C₈H₇NS (space group P2₁, monoclinic) | r2SCAN+rVV10 | energy separation between the two highest valence bands: 0.00 eV